According to rev-vdW-DF2//r²SCAN+rVV10, the etch step (*O)3Si(NH2) + HF(g) + NH3(g) → (*O)2SiF(NH2) + *OH + NH3(g) (HF breaking the Si-O back bond, with NH3 as the proton's relay) on α-cristobalite SiO2(101) with 4.9 NH2 per nm² (periodic slab with a lateral area of 1.63 nm²) (remark: r2SCAN+rVV10 missed its lab check on barriers; a better way to the gas may need less; the surface is metastable, as it has a lower form) has an overall barrier (largest rise from any state to a later one, desorption included) of 1.39 eV. According to r2SCAN meta-GGA, an O atom (bonded to 1 In, 2 Ga and 1 Zn; 3.80 Å from the defect) at interstitial H (charge +1; as a hydroxyl; nearest metals Zn at 2.2 Å, In at 2.5 Å, In at 2.6 Å, Ga at 2.6 Å and In at 2.7 Å) in InGaZnO₄ with an amorphous structure (remark: not checked against measurements; a learned potential made the glass; without the cell's charged background, about 0.2 eV higher per unit of positive charge; with the core hole its sign may differ) has an initial-state O 1s binding-energy shift (relative to its element's mean in the defect-free film) of 0.19 eV and an initial-state O 1s binding-energy shift (relative to the same atom without the defect) of 0.05 eV. According to r²SCAN+rVV10, H-passivated Si(110) slab, one H per top Si atom, with 4.8 HF per square nanometre adsorbed on it (lateral cell area of 1.25 nm²) (remark: a rebuilt layer, which a real surface needn't reach; from a provisional projection) has a mean ICOHP of the intact back bonds to Si before the modification (surface Si bonded to 1 H of the added atoms) of -5.53 eV and a mean ICOHP of the intact back bonds to Si after the modification (surface Si bonded to 1 H of the added atoms) of -5.61 eV. At the r²SCAN+rVV10 level, the band of the antisymmetric Si-N stretch of NH bonded to two Si (mixed with the bend of NH bonded to two Si; one mode per cell) at the reacting site after the step N-H* + Hf(NMe2)4 → N-Hf(NMe2)3* + HNMe2 on β-Si₃N₄(0001) with 6.0 NH₂/nm² and 6.0 NH/nm² (lateral cell size 1.5 nm²) (remark: not checked against measurements; the product may have lower forms) shows an infrared intensity (per cell, field normal to the surface) of 0.4 km/mol. At the transition-state theory on ωB97M-V//PBE0-D3(BJ) level, the gas-phase reaction SiH2(NEt2)2 → SiH2(NHEt)(NEt2) + C2H4 (remark: not checked against measurements) shows a log10 of the high-pressure rate constant in s⁻¹ (200 °C) of -18.9, a log10 of the high-pressure rate constant in s⁻¹ (300 °C) of -13.3 and a log10 of the high-pressure rate constant in s⁻¹ (400 °C) of -9.3. At the r²SCAN+rVV10 level, P21/c ZrO₂ co-doped with 6.25% La and 6.25% Y on the cation sublattice, charge-compensated by vacancies on 3.12% of O sites (relaxed lattice parameters and positions (zero stress), one Zr₂₈La₂Y₂O₆₂ SQS, no configurational averaging) (remark: not checked against measurements) shows a shortest edge of the pseudocubic cell of 5.174 Å, a middle edge of the pseudocubic cell of 5.258 Å and a longest edge of the pseudocubic cell of 5.316 Å. According to HISS, N_O in monoclinic HfO₂ (on O bonded to 3 Hf at 2.08 Å on average, magnetization 1 μB per cell at charge +4 and 0 μB per cell at charge +3, not the lowest-energy form at charge +3) (remark: it has rearranged away from the named sites; one charge is never the lowest (negative U); the host also self-traps holes; such values missed their lab check) has a vertical emission energy if radiative (hole capture at charge +3) of 0.29 eV and a vertical photoionization energy (hole release from charge +4) of 4.12 eV. According to r²SCAN+rVV10, (1,5-cyclooctadiene)(ethylcyclopentadienyl)iridium adsorbed on bare Cu(111) (molecularly adsorbed at 0.67 per nm²) has a deformation energy of the surface of 0.01 eV, a deformation energy of the adsorbate of 0.03 eV, an interaction energy of the deformed adsorbate and surface of -1.26 eV and a nonlocal dispersion term of the adsorption energy of -0.82 eV. According to HSE06 hybrid DFT, Y,Ce-codoped t-ZrO₂ (P42/nmc) with 6.25% Y and 3.12% Ce on the cation sublattice and 1.56% of O sites vacant for charge compensation (relaxed lattice parameters and positions (zero stress), one Zr₂₉Y₂CeO₆₃ SQS, no configurational averaging) (remark: the same calculation in r2SCAN+rVV10 missed its lab check) has a mean static permittivity (at fixed strain) of 42.2, a lowest principal static permittivity (at fixed strain) of 22.4, a middle principal static permittivity (at fixed strain) of 49.3 and a highest principal static permittivity (at fixed strain) of 54.9. According to PBEsol + Boltzmann transport, beta-ZrSi (space group Cmcm) (remark: the same calculation in r2SCAN missed its lab check) has a phonon-limited resistivity at 295 K (along a) of 12.9 μΩ cm, a phonon-limited resistivity at 295 K (along b) of 12.6 μΩ cm, a phonon-limited resistivity at 295 K (along c) of 10.1 μΩ cm and a phonon-limited resistivity at 295 K (averaged over directions) of 11.7 μΩ cm. At the r²SCAN+rVV10 level, HfCl4 adsorbed on a full inhibitor layer of N,N-dimethylaniline (bound by PhNMe2 → C8H10N* + ½ H2; 2.0 per nm²), less one molecule per cell, on bare W(110) (1.48 nm² cell) (remark: not checked against measurements) shows a molecular adsorption energy (negative if bound) of -3.53 eV. According to r²SCAN+rVV10, a single Co adatom at an A step (with a square microfacet) of Al(111) (remark: this method missed its lab check on barriers; the adatom is metastable, as it's lower once it enters or rearranges the surface) has a hopping barrier on the upper terrace of 0.135 eV, a hopping barrier along the step's foot of 0.807 eV, a barrier for descending the step by a hop, from its upper edge of 0.587 eV, a Ehrlich-Schwoebel barrier by a hop (descent saddle less terrace saddle) of 0.452 eV, a barrier for descending the step by exchange, from its upper edge of 0.183 eV and a Ehrlich-Schwoebel barrier by exchange (descent saddle less terrace saddle) of 0.047 eV. According to a mean-field microkinetic model on rev-vdW-DF2 (worse than guessing on published processes), thermal ALD of Mo on Mo(110) using CpMo(CO)2(NO) followed by (CH₃)₂NNH₂ (doses: 10 Pa for 2 s then 100 Pa for 10 s, with 5 s purges) (remark: this model missed its lab check; the model has no sink for the precursor's carbon, so any that stays limits growth; no growth of Mo, with solid C favoured; that may be false, as this functional puts deposition too far uphill) has a net Mo growth per cycle (100 °C) of 0.00 atoms/nm², a net Mo growth per cycle (200 °C) of 0.00 atoms/nm², a net Mo growth per cycle (300 °C) of 0.00 atoms/nm² and a net Mo growth per cycle (400 °C) of 0.00 atoms/nm². At the RPBE//rev-vdW-DF2 level, the formation of OH* and SiH* from SiHOH* on (101̄1)-oriented hexagonal MoSi₂ with a terminating Si layer shows an activation barrier from the adsorbed reactant of 0.17 eV. According to transition-state theory on r²SCAN+rVV10, the reaction Ru(tmm)(CO)3 → Ru(tmm)(CO)2* + CO (Ru(tmm)(CO)3 = tricarbonyl(trimethylenemethane)ruthenium) at a full inhibitor layer of bis(dimethylamino)dimethylsilane (bound by SiMe2(NMe2)2 + H* → SiC4H12N* + C2H7N; 1.8 per nm²) on amorphous Al2O3 with 7.2 OH per nm² (1.11 nm² cell, gas at 10 Pa) (remark: not checked against measurements; from a constrained structure, not a true saddle; one patch of a glass that a learned potential made; the slab has a lower form; with estimated vibrations) has a log10 of the net rate per site in s⁻¹, ignoring competing reactions (150 °C) of -23.8, a log10 of the net rate per site in s⁻¹, ignoring competing reactions (250 °C) of -19.3 and a log10 of the net rate per site in s⁻¹, ignoring competing reactions (350 °C) of -16.2. According to r2SCAN meta-GGA, the B_Al–O_N complex in wurtzite AlN (space group P6₃mc, no. 186) (net charge +1 e) (remark: such values missed their lab check, which had only other elements) has an initial-state Al 2p binding-energy shift from the perfect crystal (mean over 3 atoms 2.5 Å from the defect's centre) of 0.66 eV, an initial-state Al 2p binding-energy shift from the perfect crystal (one atom 2.8 Å from the defect's centre) of 0.82 eV, an initial-state Al 2p binding-energy shift from the perfect crystal (mean over 2 atoms 3.1 Å from the defect's centre) of 0.73 eV, an initial-state Al 2p binding-energy shift from the perfect crystal (mean over 2 atoms 3.6 Å from the defect's centre) of 0.56 eV, an initial-state Al 2p binding-energy shift from the perfect crystal (one atom 3.8 Å from the defect's centre) of 0.60 eV and an initial-state Al 2p binding-energy shift from the perfect crystal (one atom 3.9 Å from the defect's centre) of 0.62 eV.